First-principles data

a-SiO2 with an OH site density of 4.1 sites/nm², reaction [C4H12NSi]* + Ru(C6H6)(chd) → [C4H12NSi]Ru(C6H6)* + chd (Ru(C6H6)(chd) = (benzene)(1,3-cyclohexadiene)ruthenium) at a full inhibitor layer of bis(dimethylamino)dimethylsilane (bound by SiMe2(NMe2)2 + H* → SiC4H12N* + C2H7N; 2.1 per nm²), surface cell area 1.45 nm², p = 10 Pa by transition-state theory on optB88-vdW//r2SCAN+rVV10 (remark: not checked against measurements; from a constrained structure, not a true saddle; one patch of a glass that a learned potential made; the separated products may be too high; the slab has a lower form; the true top may be higher; with estimated vibrations) => log10 of the net rate per site in s⁻¹ at 150 °C, for this reaction in the absence of competing ones -28.0, log10 of the net rate per site in s⁻¹ at 250 °C, for this reaction in the absence of competing ones -23.0, log10 of the net rate per site in s⁻¹ at 350 °C, for this reaction in the absence of competing ones -19.5
clean Ru(0001), reaction [C5H9O2]* + HfCl4 → Cl* + [C5H9O2]HfCl3* at a full inhibitor layer of pivalic acid (bound by tBuCOOH → C5H9O2* + ½ H2; 3.8 per nm²), less one molecule per cell,, surface cell area 1.57 nm², p = 10 Pa by transition-state theory on r2SCAN+rVV10 (remark: not checked against measurements; an upper limit; other bonds change too; with estimated vibrations) => log10 of the net rate per site in s⁻¹ at 150 °C, for this reaction in the absence of competing ones 4.2, log10 of the net rate per site in s⁻¹ at 250 °C, for this reaction in the absence of competing ones 4.1, log10 of the net rate per site in s⁻¹ at 350 °C, for this reaction in the absence of competing ones 4.1
amorphous Si3N4 with 4.3×10¹⁴ cm⁻² NH2 and 4.3×10¹⁴ cm⁻² NH, reaction SiMe3(NHSiMe3) → hmds* + H* (by N-H scission, opening one of the surface's Si-N bonds; SiMe3(NHSiMe3) = hexamethyldisilazane), surface cell area 1.16 nm², p = 10 Pa by transition-state theory on rev-vdW-DF2//r2SCAN+rVV10 (remark: this method missed its lab check on sticking probabilities; its edge-sharing tetrahedra may be unusually reactive; one patch of a glass that a learned potential made; the product can fall back, so it assumes a further step that takes 1 s; the saddle covers only part of the step; the slab has a lower form; with estimated vibrations) => log10 of the net rate per site in s⁻¹ at 150 °C, for this reaction in the absence of competing ones -19.9, log10 of the net rate per site in s⁻¹ at 250 °C, for this reaction in the absence of competing ones -18.5, log10 of the net rate per site in s⁻¹ at 350 °C, for this reaction in the absence of competing ones -18.3, log10 of the net rate per site in s⁻¹ at 450 °C, for this reaction in the absence of competing ones -18.2
bare W(110), reaction MoCl5 → MoCl4* + Cl* at a full inhibitor layer of bis(dimethylamino)dimethylsilane (bound by SiMe2(NMe2)2 → SiC4H12N* + C2H6N*; 1.3 per nm²), 1.48 nm² cell, gas at 10 Pa by transition-state theory on r2SCAN+rVV10 (remark: not checked against measurements; an unconfirmed saddle; the adsorbed precursor is ionized, so this holds only at about one per cell; the inhibitors move aside, over an unknown barrier; with estimated vibrations) => log10 of the net rate per site in s⁻¹ at 250 °C, for this reaction in the absence of competing ones 4.1, log10 of the net rate per site in s⁻¹ at 400 °C, for this reaction in the absence of competing ones 4.1, log10 of the net rate per site in s⁻¹ at 550 °C, for this reaction in the absence of competing ones 4.0
a-Al2O3 with an OH site density of 7.2 sites/nm², reaction O-H* + MoCl5 → O-MoCl4* + HCl at a full inhibitor layer of 1-octanethiol (bound by OctSH + OH* → C8H17S* + H2O; 4.5 per nm²), less one molecule per cell,, surface cell area 1.11 nm², p = 10 Pa by transition-state theory on HSE06-D3(BJ)//r2SCAN+rVV10 (remark: not checked against measurements; no saddle was found; one patch of a glass that a learned potential made; the products lie above the transition state; the slab has a lower form; with estimated vibrations) => log10 of the net rate per site in s⁻¹ at 250 °C, for this reaction in the absence of competing ones -1.9, log10 of the net rate per site in s⁻¹ at 400 °C, for this reaction in the absence of competing ones -1.1, log10 of the net rate per site in s⁻¹ at 550 °C, for this reaction in the absence of competing ones -0.6
a-HfO2 with an OH site density of 6.7 sites/nm², reaction O-H* + HfI4 → O-HfI3* + HI at a full inhibitor layer of butylphosphonic acid (bound by BuPO3H2 + OH* → PC4H10O3* + H2O; 3.3 per nm²), less one molecule per cell,, surface cell area 1.19 nm², p = 10 Pa by transition-state theory on optB88-vdW//r2SCAN+rVV10 (remark: not checked against measurements; from a constrained structure, not a true saddle; one patch of a glass that a learned potential made; the products lie above the transition state; with estimated vibrations) => log10 of the net rate per site in s⁻¹ at 150 °C, for this reaction in the absence of competing ones 1.5, log10 of the net rate per site in s⁻¹ at 250 °C, for this reaction in the absence of competing ones 3.4, log10 of the net rate per site in s⁻¹ at 350 °C, for this reaction in the absence of competing ones 3.2